Computed values

Compound & System & Method & Remark & Core-level C 1s binding-energy shift (relative to C bonded to 3 H and C in gaseous Zr(NEtMe)4) [eV] & Initial-state part of the C 1s shift (relative to C bonded to 3 H and C in gaseous Zr(NEtMe)4) [eV] & Final-state (screening) part of the C 1s shift (relative to C bonded to 3 H and C in gaseous Zr(NEtMe)4) [eV] \\
\hline
surface of dried amorphous SiO$_{2}$, with exposed Si atoms under strain and 1.4 free OH per square nanometre & C atom (in C3H8N; bonded to 3 H and C) of reacted Zr(NEtMe)4 (split into C9H24N3Zr (on O and Si) and C3H8N (on Si)), adsorbate coverage of 0.69 per nm² & r2SCAN ΔSCF on r2SCAN+rVV10 geometries & not checked against measurements; one small patch, and a learned potential made the glass; the surface is metastable, as it has a lower form; other products may be lower & -0.30 & 0.34 & -0.64 \\